Formula	Space group	Case	Method	Remark	Result
ZrSiO4	I41/amd	Fe on Si's site	HSE06	this method missed its lab check on levels	emission width at 300 K (electron capture at charge 0) 0.89 eV
ordered Hf0.5Zr0.5O2	No. 7	Y_Zr center, polar orthorhombic phase, Hf and Zr in alternate (001) planes, charge 0, spin 1/2, about C1 symmetry, nucleus: Zr with 7 O at 1.98 to 2.27 Å, 3.12 Å from the atom with the most spin	HSE06	a lower, rearranged state exists; the isotropic part is numerically unsure by about 3 MHz; the isotropic part lacks core polarization	isotropic ⁹¹Zr hyperfine coupling a 3.05 MHz
fluorinated (-111) surface of monoclinic HfO2 with 18.3 F atoms per nm²	-	surface F atom (bonded to 2 Hf, and to Zr of the adsorbate; 0.4 Å below the adsorbate-free surface's top heavy atom; F-Hf 2.13 to 2.18 Å, F-adsorbate Zr 2.26 Å) beside intact adsorbed Zr(NMe2)4, surface coverage 0.76 nm⁻²	PBEsol ΔSCF on r²SCAN+rVV10 geometries	its lab check passed, but had no case like this; the surface is metastable, as it has a lower form; a bond of the surface opens	core-level F 1s binding energy (from the vacuum level of the adsorbate-free surface, calibrated to one measured line) 693.14 eV
monoclinic ZrO2	No. 14	As_Zr center, N↑ − N↓ equivalent to 1 μB at q = -2 and 0 μB at q = -3	DD-r²SCAN	one charge is never the lowest (negative U); the same atoms are lower as another defect; a lower electronic state was found; such values missed their lab check	vertical photoionization energy (electron release from charge -3) 1.88 eV
short-circuited Pt(111)/Hf0.5Zr0.5O2(111)/Pt(111) capacitor with the film in the ferroelectric Pca2_1 phase	-	6 cation planes thick, ordered alloy, fcc Pt strained to fit the film, abrupt single-domain model, polarization counted from cubic fluorite, with Si in place of all the outermost cations at its top interface	LDA on r²SCAN+rVV10 geometries	not checked against measurements; an electrode reconstructed; rough, as the potential in the film isn't linear; such voltages were far off in lab checks, mostly with the wrong sign	built-in voltage (top electron barrier minus bottom, at zero displacement field) 0.53 V
diffusion of the pair of substitutional As and a vacancy on Si sites along the (112)[1-10] symmetric tilt grain boundary in C11b MoSi2	-	-	RPBE	not checked against measurements	migration barrier (along [1-10]) 2.08 eV; migration barrier (along [11-1]) 2.61 eV; migration barrier in the easiest direction minus the bulk's 1.25 eV; migration barrier in the easiest direction minus the bulk's, plus the segregation energy -0.52 eV
GaSb	No. 216	interstitial H at the core of the 30° Shockley partial dislocation with Sb core atoms, Burgers vector 1/6⟨112⟩, line along ⟨110⟩, glide plane (111), core structure: glide set, with its core atoms paired along the line, one defect per 17.3 Å of line	r²SCAN	-	distance from H to its nearest atom (at the core, charge -1) 1.74 Å; Löwdin charge of H (at the core, charge -1) -0.10 e; distance of its best site from the core's centre (charge -1) 1.2 Å; excess Voronoi volume of its best site in the clean core (charge -1) 5.7 %
crystalline ZnF2	P42/mnm	etch reaction ZnF2(s) + 2 iPrOH(g) → Zn(OiPr)2(g) + 2 HF(g)	rev-vdW-DF2//r²SCAN+rVV10	only r2SCAN+rVV10 has a lab check's verdict	overall reaction energy per atom removed 2.75 eV
silicon dangling bond back-bonded to three carbon atoms near the interface of Al2O3 with the (0001) face of 4H-SiC	-	0.9 Å into the 4H-SiC from interface 1, the Si face, (0001), of 4H-SiC against Al2O3, total charge -1, reaction: among the atoms of Si-H + H in a bond of the channel, a step that breaks C-H, Si-H, O-Al and Al-O and forms Si-C, Si-H, O-Al, Al-O, Al-H, Al-O, O-Al and Al-H	HISS + transition-state theory with a kT/h prefactor	one path at one site in one model; a more direct path may be much lower; more than one step, with one saddle converged; not checked against measurements	log10 of the zero-point-corrected forward rate per second (at 125 °C) -0.1; log10 of the zero-point-corrected forward rate per second (at 400 °C) 5.4; log10 of the zero-point-corrected reverse rate per second (at 125 °C) -34.4; log10 of the zero-point-corrected reverse rate per second (at 400 °C) -14.8
Ti(N(CH3)2)4(ads) → Ti(N(CH3)2)3(ads) + N(CH3)2(ads) on C54-TiSi2(111) (Si termination) precovered with 13.2 H atoms per nm²	-	lateral cell area: 1.82 nm²	rev-vdW-DF2	this method missed its lab check on clean surfaces' barriers; the layer has a lower arrangement that the search missed; the surface itself rearranges; counts from the reactant's rearranged layer; the top may be too high, as its layer is in a higher form than the reactant's; the search may have missed a lower arrangement of the layer; may include a further rebuilding of the surface	energy of the transition state less that on the clean surface, both relative to the gas 1.25 eV
MgZnO2	Pmc21	Li on Mg's site, an ordered alloy	r²SCAN with HSE06 band edges	a further charge may be stable; this method missed its lab check	highest stable charge 0.00 e; lowest stable charge -1 e
AlN	-	(H_i + Zn_Al) complex, charge -1, spin 1/2, about Cs symmetry, nucleus: N with 3 Al at 1.84 to 1.88 Å, 1 Zn at 2.04 Å and 1 H at 2.07 Å, 2.07 Å from the atom with the most spin, mean of 2 alike	PBEsol on HSE06 geometries	this charge is never the stable one	isotropic ¹⁴N hyperfine coupling a 15.4 MHz; axial ¹⁴N hyperfine coupling b (A∥ = a + 2b) 4.23 MHz; net spin on the atom (in its Voronoi cell) 0.081 electrons